First-principles data

formula & symmetry & theory & result \\
\hline
RaGe2O5 & P-1 & HSE & magnetic moment 0.00 μB/atom \\
LaIrO & #63 & r²SCAN & theoretical density 9.71 g/cm³; energy relative to competing phases 382 meV/atom; cohesive energy 6.56 eV/atom; DOS at the Fermi level 0.34 per eV per atom \\